crystal & symmetry & case & functional & Drude plasma energy ħω_p [eV] \\
\hline
ZnLi$_{2}$Sb & F-43m & - & r2SCAN+rVV10, from the optical spectrum & 5.61 \\
TcRbO$_{3}$ & Pm-3m & - & r2SCAN, from the optical spectrum & 3.88 \\
Cu3Au-type ZnPt$_{3}$ & - & - & r2SCAN, from the optical spectrum & 6.59 \\
Pd$_{2}$SrGe$_{2}$ & I4/mmm & - & r2SCAN, from the optical spectrum & 5.45 \\
NiSrP & P6$_{3}$/mmc & wavelength: 633, thickness: 10 & r2SCAN, from the optical spectrum & 4.37 \\
GaIrSi & F-43m & wavelength: 532, thickness: 10 & PBEsol, from the optical spectrum & 7.54 \\
alpha-ThC2 & C2/c & - & r2SCAN, from the optical spectrum & 5.89 \\
BaSbTe3F & P4/nmm & - & r2SCAN+rVV10, from the optical spectrum & 7.22 \\
AcSbTe3S & P4/nmm & - & r2SCAN+rVV10, from the optical spectrum & 7.21 \\
SnPb$_{3}$Ca & Cmmm & - & r2SCAN, from the optical spectrum & 4.87 \\
Bi$_{2}$Au$_{2}$Ba & P4/nmm & - & r2SCAN+rVV10, from the optical spectrum & 4.20 \\
ZrSc$_{2}$Te$_{3}$ & P6$_{3}$/mmc & - & r2SCAN, from the optical spectrum & 3.57 \\
Bi$_{2}$Li & P4/mmm & - & r2SCAN, from the optical spectrum & 9.65 \\
Cd$_{2}$PtLi & Fm-3m & - & r2SCAN, from the optical spectrum & 7.73 \\
Ta4MoTe2 & I4/mmm & - & r2SCAN+rVV10, from the optical spectrum & 2.83 \\
Ti3SnC & Pm-3m & - & r2SCAN, from the optical spectrum & 1.55 \\
NbC & P6$_{3}$/mmc & - & r2SCAN, from the optical spectrum & 5.42 \\
GaPd$_{3}$ & Pm-3m & wavelength: 633, thickness: 10 & r2SCAN, from the optical spectrum & 5.35 \\
BiSrNaI$_{2}$ & P4/nmm & - & r2SCAN, from the optical spectrum & 4.02 \\
In$_{6}$MgCa & P4/mmm & - & r2SCAN, from the optical spectrum & 7.57 \\
AlAuCa & Pnma & - & r2SCAN, from the optical spectrum & 4.03 \\
Pd$_{3}$Ti$_{2}$ & Cmcm & - & r2SCAN, from the optical spectrum & 3.06 \\
Bi$_{4}$Li$_{2}$K$_{3}$ & I4/mmm & - & r2SCAN+rVV10, from the optical spectrum & 6.40 \\
Au$_{2}$Mg$_{3}$ & P4/mbm & - & r2SCAN, from the optical spectrum & 6.85 \\